Computed values

| Crystal | Symmetry | System | Theory | Remark | Result |
|---|---|---|---|---|---|
| Pt1 S2 Se2 Sn1 | Cm | 2D form, 4 layers | HSE06+D3 | - | cleaving energy 0.28 J/m^2 |
| wurtzite GaAs | P63mc | Rh at the Ga position (RhGa), 1 in 24 | HSE06 | - | a-axis length 3.979 Å; unit-cell parameter c 6.657 Å; ⟨d⟩ from the doped site to its 4 NNs 2.384 Å; per-atom volume change ΔV/V_0 -0.427 % |
| Ag1 In1 S4 Zn2 | I-42m | Hg at the Zn position (HgZn), 1 in 10 | r²SCAN | - | a-axis length 5.620 Å; unit-cell parameter c 11.26 Å; ⟨d⟩ from the doped site to its 4 NNs 2.562 Å; per-atom volume change ΔV/V_0 1.406 % |
| Ir1 Si1 Y2 | C2 | Pt at the Ir position (PtIr), 1 in 7 | HSE06 | - | DOS near E_F (about ±0.4 eV) 0.515 states/eV per atom |
| Sn2 Ta1 | P3212 | Ge at the Sn position (GeSn), 1 in 18 | r²SCAN | - | a-axis length 5.352 Å; unit-cell parameter c 7.376 Å; ⟨d⟩ from the doped site to its 10 NNs 2.955 Å; per-atom volume change ΔV/V_0 -1.110 % |
| K1 Nb1 O3(10-11) | R-3 | 9.1 Å film | rev-vdW-DF2 | - | ionization potential (IP) 6.02 eV |
| As1 Ga2 In2 P3 | P1 | Al at the Ga position (AlGa) (site 3 of 4), 1 in 8 | HSE06 | - | computed maximum gap around the Fermi energy 1.303 eV; computed HOMO-LUMO energy gap ΔE_HL 1.303 eV |
| Ba4 Mg5 Y1 | - | (110)-oriented slab, about 12 Å thick (on the ordered crystal's own axes), with Sr for the outermost Ba | r²SCAN | - | DOS near E_F (about ±0.2 eV) 1.051 states/eV per atom |
| Ga1 Hf1 Ni1 | P-62m | Li at the Ga position (LiGa), 1 in 9 | r²SCAN | - | a-axis length 6.832 Å; unit-cell parameter c 3.372 Å; ⟨d⟩ from the doped site to its 4 NNs 2.585 Å; per-atom volume change ΔV/V_0 0.005 % |
| Ba5Al6 | P-6m2 | neutral Ba vacancy (16-fold site), 33-atom cell, Al-rich | r²SCAN+D4 | - | ΔE_f 1.05 eV |
| As1 Ca1 Mg2 Sb1 | P3m1 | neutral Ca-on-Mg antisite defect (CaMg) (4-fold site), 45-atom cell, from the pure elements | HSE06 | doubtful: it includes the strain energy of another functional's geometry | ΔE_f -0.09 eV |
| Pb2 Se2 Sn1 Te1 | P3m1 | neutral Sn-on-Pb antisite defect (SnPb) (next to 3 Se and 3 Te), 24-atom cell | HSE06 | doubtful: the cells may differ in a second way, such as a distortion that only some of them made, so their differences needn't come from the stated change | computed maximum gap around the Fermi energy 0.345 eV; computed HOMO-LUMO energy gap ΔE_HL 0.345 eV |